Calculated properties

compound, space group, system, method, remark, result
bixbyite In2O3, Ia-3, "Zn on In's site next to interstitial H, charge 0, C1 symmetry, local vibrational mode: the 2nd highest of 3, a bend or wag of H across its bond to O", DFT (r2SCAN), -, harmonic frequency 1128 1/cm; harmonic LVM frequency ω after D-for-H substitution at the defect 807 1/cm
single oxygen vacancy near the interface between (100)-oriented orthorhombic Hf0.5Zr0.5O2 and the amorphous SiO2 beneath it, -, "interface 2 + 0.4 Å into o-Hf0.5Zr0.5O2, 1 hafnium + 1 zirconium neighbours", DFT (r2SCAN), one site in one model; a metastable level in HSE06; the same calculation in HSE06 missed its lab check, trap level E_t(+2/+1) referenced to E_V of orthorhombic Hf0.5Zr0.5O2 3.83 eV; trap level E_t(+1/0) referenced to E_V of orthorhombic Hf0.5Zr0.5O2 3.75 eV
gas-phase dissociative ionization e⁻ + BMe(OH) → BMe + OH⁺ + 2 e⁻, -, -, PBE0-D3(BJ)//ωB97X-D3(BJ), not checked against measurements, thermochemical threshold at 0 K 18.32 eV
alpha-gallium mononitride, -, "B_i defect, in the most stable geometry along its diffusion pathway", hybrid DFT (HSE06), a rival form or path lies close; not checked against measurements, "lowest principal elastic dipole moment at charge +3 and E_F = E_v (positive sign: defect expands the lattice) 15.0 eV; elastic dipole tensor, middle principal component, q = +3, E_F at VBM, positive if the defect expands the lattice 16.9 eV; most positive principal value of the elastic dipole tensor for charge state +3, Fermi level pinned at the VBM (positive for an expansive defect) 16.9 eV"
the reaction CH2CH* → C2H2* + H* on Rh(211), -, -, optB88-vdW//rev-vdW-DF2, not checked against measurements, reaction energy for separately adsorbed reactants and products -0.36 eV
"bare MgO film surface, (100) orientation", -, "reaction SiMe3(NMe2) → SiMe3* + NMe2* (dissociative adsorption), surface supercell of 1.41 nm²", ωB97M-V//r²SCAN+rVV10, not checked against measurements, adsorption energy of the reactant before it reacts (negative values mean binding) -0.95 eV; energy of the product relative to the separated reactants 0.23 eV
wurtzite aluminium nitride, P63mc, "P_i defect, BTE-RTA, T = 300 K, q = -1, n_def = 1e20 cm⁻³, carrier-phonon scattering not included", HSE06 (partly with r²SCAN force constants) + T-matrix and Boltzmann transport, the same calculation in r2SCAN missed its lab check on dopants that give free carriers; the defect's scattering is probably a little low, phonon frequency at 50% cumulative lattice thermal conductivity 5.8 THz; MFP below which phonons contribute 50% of the lattice thermal conductivity 57 nm
gas-phase reaction Al(CH3CH(CH2)CH3)2(acac) → AlH(CH3CH(CH2)CH3)(acac) + CH3C(CH2)CH3, -, acac: acetylacetonate, ωB97M(2)//PBE0-D3(BJ), the same calculation in ωB97M-V missed its lab check on main-group barriers, ΔH‡_298 (single step) 204.8 kJ mol⁻¹
gaseous HfCl2(NEtMe), -, name: dichloro(ethylmethylamido)hafnium, PBE0-D3(BJ)//ωB97X-D3(BJ), not checked against measurements, vertical IE 6.95 eV; adiabatic ionization potential with rearrangement of the cation 6.39 eV; VEA 0.66 eV; adiabatic electron affinity E_ea 0.71 eV; vertical detachment energy of the anion 0.91 eV
B3 aluminium arsenide, -, O_As defect, DFT (r2SCAN), -, number of unpaired electrons (q = +1) 0.0; number of unpaired electrons (q = 0) 1; number of unpaired electrons (q = -1) 0.0
substitutional C on the Se site in freestanding 1T-ZrSe2 monolayer, -, -, r²SCAN+rVV10, depends on the cell's size; one charge is never the lowest in HSE06 (negative U); such values missed their lab check, acceptor level (0/1−) above E_v 0.17 eV; acceptor level (0/1−) below E_c 0.67 eV; (0/-1) charge transition level relative to the vacuum level -5.82 eV
"hydroxylated α-cristobalite SiO2(101) (single silanols, 4.9 OH/nm²)", -, "band of the Si-O stretch of OH bonded to Hf and Si (mixed with the motion of the slab's own bonds; one mode per cell) at the reacting site after the step Hf-O-H* + SiH3(NiPr2) → Hf-O-SiH3* + HNiPr2 (earlier: HfCl4 binds at O-H and loses Cl as HCl, then H2O replaces the grafted group's Cl with OH, releasing HCl (three times)), simulation cell of 1.6 nm²", DFT (PBEsol), the product may have lower forms, mean bond length ⟨r⟩ of the stretching bonds 1.679 angstrom
SiHCl* → SiH* + Cl* step on the Ni-terminated δ-Ni2Si(100) slab (axes b < a < c), -, -, r²SCAN+rVV10//rev-vdW-DF2, not checked against measurements, reaction energy for separately adsorbed reactants and products -0.12 eV
two-atom system of uncharged As and I in free space, -, lowest-energy electronic state found, scalar-relativistic r²SCAN, -, ε_HOMO(R = 2.2 Å) -5.26 eV; ε_HOMO(R = 2.4 Å) -5.62 eV
O vacancy near the (11-20)-oriented 4H-SiC/SiO2 interface, -, "0.0 Å into the amorphous SiO2 from interface 1, total charge 0, reaction: Si-Si + H2O → Si-OH + H-Si", hybrid DFT (HSE06), one path at one site in one model; an end point may not be fully relaxed; may include a change elsewhere in the stack; not checked against measurements, reverse energy barrier 1.56 eV
aqueous-phase Ge–H bond breaking by the OH⁻ ion in GeH(GeH3)2-H (a molecular model of germanium), -, "direct reaction in 1 M etchant without forming an adduct, 6 extra explicit solvent waters", r²SCAN-D4/SMD//B3LYP-D4, this method missed its lab check; the change with temperature is unreliable; ωB97M-V's barriers for Ge and SiGe are far above those from measured etch rates, decadic logarithm of the Eyring–Polanyi rate per bond in s⁻¹ at 80 °C with etchant at 1 mol dm⁻³ -6.2
P6_3mc ZnO, -, "(0001)-oriented film at -3% epitaxial strain, biaxial, uniform switching through the hexagonal layered (h-BN-type) phase", r²SCAN+rVV10, -, spontaneous polarization P_s (half the switched charge along c) 99.2 μC/cm²; mean anion displacement relative to the cations 1.459 angstrom; anion effective charge Z_eff averaged over its displacement -1.93 e
cubic iridium, Fm-3m, "random distribution of Al on the Ir sublattice, concentration of 2.9 per 100 host sites, no thermal vibrations, isotropic average", PBEsol + Kubo-Greenwood, "not checked against measurements; spin-orbit coupling, which is left out, would probably raise it", residual resistivity ρ_0 11.2 uOhm cm; residual resistivity per unit defect concentration 3.9 μΩ cm per % of sites
gaseous SnH(SiH3)⁻, -, "doublet, anion of: hydrido(silyl)tin", ωB97X-D3(BJ), -, E_ZPE 0.775 eV; harmonic wavenumber of the lowest-frequency vibration 153 1/cm; harmonic wavenumber of the highest-frequency mode 2100 1/cm
gas-phase dissociative ionization e⁻ + tBuBr → CH3CBrCH3⁺ + CH3 + 2 e⁻, -, parent molecule: tert-butyl bromide, ωB97M-V//ωB97X-D3(BJ), -, thermochemical threshold at 0 K 10.84 eV
β-gallium sesquioxide, -, "C_i defect, charge +3, spin 1/2, about Cs symmetry, nucleus: Ga with 4 O at 1.79 to 1.97 Å, 2.4 Å from the atom with the most spin, mean of 2 alike", PBEsol on HSE06 geometries, this charge is never the stable one; the isotropic part lacks core polarization, gallium-69 contact hyperfine constant -27.9 MHz; axial hyperfine coupling constant b of ⁶⁹Ga (with A∥ = a + 2b) 3.68 MHz
removal of a neutral OAc fragment from Pd(OAc)2⁺ in vacuum to leave Pd(OAc)⁺, -, -, ωB97M-V//ωB97X-D3(BJ), not checked against measurements, dissociation energy at 0 K 2.50 eV
Ba-substituted polar orthorhombic Hf0.5Zr0.5O2 with Ba on 3.12% of cation sites and 1.56% of the O sites vacant to compensate it, -, "(111)-oriented film, ε = -3% (biaxial), one Zr16Hf15BaO63 special quasirandom structure, monodomain, x1 along the long cell axis, x3 along P referenced to fluorite", DFT (PBEsol), not checked against measurements, second-order elastic constant C44 85 GPa; second-order elastic constant C55 91 GPa; second-order elastic constant C66 122 GPa
"Br-transfer step from adsorbed Al(CH3)3Br to the W(110) surface, Al(CH3)3Br* → Al(CH3)3* + Br*", -, -, rev-vdW-DF2, this method puts whole depositions too far uphill; a bond is so stretched that an adsorbate may be little more than its pieces, reaction energy for separately adsorbed reactants and products 0.06 eV